We ran RPBE//rev-vdW-DF2 on the surface reaction Ru(dmpd)2* -> Ru(CH3C(CH2)CHC(CH2)CH2)(dmpd)* + H* over the (10-15) facet of Ru precovered with 5.9 CO per nm² (1.69 nm² cell, dmpd: 2,4-dimethylpentadienyl) (remark: it binds differently on the clean surface) and found that its E_TS(covered) − E_TS(clean), both relative to the gas phase is 2.50 eV.
When the reaction CH3* → CH2* + H* on Co/Si-terminated CoSi(100) precovered with 6.8 CH3 per nm² (1.17 nm² cell) is calculated with optB88-vdW//rev-vdW-DF2 (remark: the same calculation in rev-vdW-DF2 missed its lab check on clean surfaces' barriers), the E_TS(covered) − E_TS(clean), both relative to the gas phase is 0.61 eV.
We ran rev-vdW-DF2 on the reaction Ir(cod)(Cp)* → Ir(Cp)* + cod* on Ir(111) precovered with 1.2 (Cp) per nm² (1.61 nm² cell, cod: 1,5-cyclooctadiene) (remark: this method missed its lab check on clean surfaces' barriers; a stray imaginary mode, so a lower structure may lie near; DFT didn't follow the whole path; it binds differently on the clean surface; the clean surface's value is doubtful) and found that its E_TS(covered) − E_TS(clean), both relative to the gas phase is 0.57 eV.
We ran optB88-vdW//rev-vdW-DF2 on the reaction MoCl5* → MoCl4* + Cl* on Mo(321) precovered with 7.2 CO per nm² (1.11 nm² cell) (remark: the same calculation in rev-vdW-DF2 missed its lab check on clean surfaces' barriers; the layer rearranges into a higher form than its reference, and a lower one may exist; the clean surface's value is doubtful) and found that its E_TS(covered) − E_TS(clean), both relative to the gas phase is 2.63 eV.
We ran r²SCAN+rVV10//rev-vdW-DF2 on the dissociation of adsorbed WO2Cl2 into adsorbed WOCl2 and O on W-covered, Si-terminated tetragonal WSi2(112) (18.5 W nm⁻²) (slab cell with a surface area of 1.24 nm²) (remark: the same calculation in rev-vdW-DF2 missed its lab check on clean surfaces' barriers; the barrier may be too high, as the path starts above the reactants' lowest state; the surface itself rearranges; the layer is metastable; only an estimate, as no saddle converged; the clean surface's value is doubtful; further bonds break past the saddle) and found that its E_TS(covered) − E_TS(clean), both relative to the gas phase is -5.26 eV.
When SiF4(ads) → SiF3(ads) + F(ads) on Si-terminated IrSi(011), axes b < a < c, at an Si precoverage of 15.3 nm⁻² (slab cell with a surface area of 1.57 nm²) is calculated with rev-vdW-DF2 (remark: this method missed its lab check on clean surfaces' barriers; the surface itself rearranges; the layer is metastable; DFT didn't follow the whole path; it binds differently on the clean surface), the E_TS(covered) − E_TS(clean), both relative to the gas phase is 0.09 eV.
We ran optB88-vdW//rev-vdW-DF2 on the reaction Al(CH3)2Cl* → Al(CH3)2* + Cl* on Al-terminated θ-CuAl2(001) precovered with 1.1 iPr-amd per nm² (1.83 nm² cell, iPr-amd: N,N'-diisopropylacetamidinate) (remark: the same calculation in rev-vdW-DF2 missed its lab check on clean surfaces' barriers; the clean surface's cell may differ in width) and found that its E_TS(covered) − E_TS(clean), both relative to the gas phase is -0.30 eV.
When the reaction Al(CH3)3* → Al(CH3)2* + CH3* on Al-terminated Al3Ta(110) precovered with 5.7 I per nm² (1.4 nm² cell) is calculated with RPBE//rev-vdW-DF2 (remark: only an estimate, as no saddle converged; it binds differently on the clean surface; the clean surface's value is doubtful), the E_TS(covered) − E_TS(clean), both relative to the gas phase is 0.61 eV.